Simulation summary

Ge1 O4 V1 (space group I-4, No. 82)
functional: r²SCAN+U
bulk elastic modulus: 19 GPa

Mo3 Nb2 Ti1 (space group Cmmm, No. 65)
functional: r2SCAN
bulk elastic modulus: 207 GPa

Au4 Ga1 Mg1 Zn2 (space group R-3m, No. 166)
functional: r2SCAN
bulk elastic modulus: 114 GPa

Ga5 Mg1 Rh2 (space group Immm, No. 71)
functional: r2SCAN
bulk elastic modulus: 93 GPa